Simulation summary

r2SCAN run on Ra2MgCaSe4 (space group P2/m) finished: average distance from the Ra site to its 6 nearest neighbors = 3.335 angstrom